First-principles data

Q: What does r²SCAN+D3(BJ) give for CuSe (copper monoselenide) (Pmmn, #59)?
A: The calculated band-gap energy is 0.00 eV.

Q: What does HSE06@PBE give for BaSrHf2O6 (I-42m)?
A: The calculated band-gap energy is 5.73 eV.

Q: What does PBE0@PBE give for Zn3Cd4BeTe8 (Pm, #6) (-1% biaxial strain in the (100) plane)?
A: The calculated band-gap energy is 2.71 eV.

Task: estimate the WC result for YGa4InN6 (P3m1, #156).
Answer: calculated band-gap energy 0.71 eV

Q: What does HSE give for half-Heusler YNiBi (F-43m) (-3% biaxial strain in the (001) plane)?
A: The calculated band-gap energy is 0.23 eV.

Q: What does optB88-vdW give for Ru9Pt (P-6m2) (at 4.5 GPa)?
A: The calculated band-gap energy is 0.00 eV.

Q: What does HSE give for 2H-CuScO2 (P63/mmc)?
A: The calculated band-gap energy is 3.75 eV.
As measured, CuScO2 (phase not stated) has an optical gap of 3.3 eV.

Q: What does MS2 give for ZnNi3Fe2 (P4/mmm, #123)?
A: The calculated band-gap energy is 0.00 eV.

Task: estimate the r²SCAN result for W3Ti3Nb2N8 (P3m1, #156) (+1% biaxial strain in the (0001) plane).
Answer: calculated band-gap energy 0.00 eV

Q: What does PBE0@PBE give for ZnPbSSe (P3m1, #156) (+1.5% uniaxial strain along [1-100], other dimensions held) (remark: doubtful: the step to a band edge, which was taken from another method's bands, may not hold here)?
A: The calculated band-gap energy is 0.82 eV.

Q: What does HSE06@PBE give for ZrCs2Br3I3 (R3m, #160)?
A: The calculated band-gap energy is 3.25 eV.

Q: What does HSE06@PBE give for In6P5As (C222) (+1.2% biaxial strain in the (001) plane)?
A: The calculated band-gap energy is 0.90 eV.

Task: estimate the vdW-DF-C09 result for HfTi3CN3 (Amm2, #38) (+2.25% biaxial strain in the (100) plane).
Answer: calculated band-gap energy 0.00 eV

Q: What does DFT-LDA give for BiPd2SrP (I4mm, #107)?
A: The calculated band-gap energy is 0.00 eV.

Task: estimate the HSE06@PBE result for orthorhombic zinc germanium nitride (Pna2_1, #33).
Answer: calculated band-gap energy 3.00 eV
As measured, ZnGeN2 (Pna21) has a band gap of 3.4 eV (direct).

Task: estimate the GFN1-xTB (tight binding) result for SnGe3Si8 (P3m1, #156) (+2% uniaxial strain along [0001]).
Answer: calculated band-gap energy 0.00 eV

Task: estimate the GGA-PBEsol result for Ag6ZnSn (Pmm2) (-2.4% biaxial strain in the (100) plane).
Answer: calculated band-gap energy 0.00 eV

Task: estimate the HSE06@PBE result for Au2O3 (digold trioxide) (Fdd2, #43).
Answer: calculated band-gap energy 2.45 eV

Task: estimate the GGA-PBE result for NaLiGa2Se4 (C2221) (+0.5% uniaxial strain along [010]).
Answer: calculated band-gap energy 2.01 eV

Task: estimate the GGA-PBEsol result for FeZrSr2O6 (Fm-3m, #225) (+1.6% uniaxial strain along [110], other dimensions held).
Answer: calculated band-gap energy 0.00 eV

Q: What does HSE give for PtTiRb4Br12 (P-3m1, #164) (+1.6% biaxial strain in the (0001) plane)?
A: The calculated band-gap energy is 2.44 eV.

Q: What does GGA-PBE give for rutile TiO2 (P42/mnm) (-1% biaxial strain in the (001) plane)?
A: The calculated band-gap energy is 1.88 eV.
As measured, unstrained TiO2 (rutile, P42/mnm) has a band gap of 3.0 eV (direct).

Task: estimate the PBE0@PBE result for HgZnSSe (Pmm2) (on the lattice of CdZnSSe).
Answer: calculated band-gap energy 1.63 eV

Q: What does r²SCANh give for Cd5MgS3Te3 (Pm, #6)?
A: The calculated band-gap energy is 1.61 eV.

Task: estimate the GGA-PBE result for Al3Ga3NP5 (Cm, #8) (+3% uniaxial strain along [010]) (remark: doubtful: the gap is so narrow that the bands may be crossed or inverted).
Answer: calculated band-gap energy 0.10 eV

Task: estimate the GGA-PBEsol result for PtCu2Al3 (P4/mmm) (+3.38% shear strain between [001] and [100]).
Answer: calculated band-gap energy 0.00 eV

Task: estimate the DFT-LDA result for In4Ga4SSe7 (Pm).
Answer: calculated band-gap energy 0.27 eV

Q: What does optB88-vdW give for AlNb3CN3 (Pmm2, #25)?
A: The calculated band-gap energy is 0.00 eV.

Q: What does HSEsol give for a free-standing 2D crystal of VS2 (vanadium disulfide) (on the lattice of MoS2)?
A: The calculated band-gap energy is 1.22 eV.

Q: What does HSE06@PBE give for NaSi (sodium silicide) (C2/c, #15)?
A: The calculated band-gap energy is 1.70 eV.

Q: What does r²SCAN give for Al2BiLaO6 (P4/nbm, #125)?
A: The calculated band-gap energy is 3.43 eV.

Task: estimate the r²SCAN result for tiemannite (mercuric selenide) (-1.2% biaxial strain in the (111) plane).
Answer: calculated band-gap energy 0.00 eV
Experimentally, unstrained HgSe (F-43m) has a band gap of 0.0 eV (zero-gap material).